Simulation summary

Within DFT-PBEsol, aluminum- and titanium-doped Pca2_1 Hf₀.₅Zr₀.₅O₂ with the two dopants on 6.25% and 3.12% of the cation sites respectively and 1.56% of the O sites vacant for charge compensation (stress-free, one quasi-random Zr15Hf14Al2TiO63 cell, uniform polarization reversal with oxygen crossing the cation planes, through Pbcm) (remark: not checked against measurements) is found to have a transition-state energy for polarization switching, relative to the initial polar state of 138.1 meV per formula unit, an energy of the switched state referenced to the as-built state, dopants staying on the same sites of 9.5 meV per formula unit and a spontaneous polarisation along c, taken as half the switched charge of 73.5 μC/cm².
Hf-doped wurtzite Zn₀.₆₇Mg₀.₃₃O with Hf on 4.17% of cation sites and charge-compensating vacancies on 4.17% of cation sites (stress-free, one quasi-random Zn28Mg16Hf2O48 cell, lowest unconstrained path found for polarization reversal in 48 formula units) was studied in DFT-PBEsol (remark: not checked against measurements), where its transition-state energy for polarization switching, relative to the initial polar state equals 18.7 meV per formula unit.
Within DFT (LDA), HfO₂:Y (Pca2₁, 6.25% cation-site substitution, 1.56% of O sites vacant for charge balance) ((111) film at +3% biaxial strain, one quasi-random Hf30Y2O63 cell, uniform polarization reversal through the tetragonal structure) (remark: not checked against measurements; the tetragonal structure is no minimum here, so the path may pass by others) is found to have a transition-state energy for polarization switching, relative to the initial polar state of 32.8 meV per formula unit, an energy of the switched state referenced to the as-built state, dopants staying on the same sites of 11.7 meV per formula unit and a spontaneous polarisation along c, taken as half the switched charge of 43.0 μC/cm².
Within r2SCAN+rVV10, Hf₀.₅Zr₀.₅O₂:Lu (Pca2₁, 6.25% cation-site substitution, 1.56% of O sites vacant for charge balance) ((001) film at -2% biaxial strain, one quasi-random Hf15Zr15Lu2O63 cell, lowest unconstrained path found for polarization reversal in 32 formula units) (remark: not checked against measurements; the path passes a structure below both polar states) is found to have a transition-state energy for polarization switching, relative to the initial polar state of 29.2 meV per formula unit.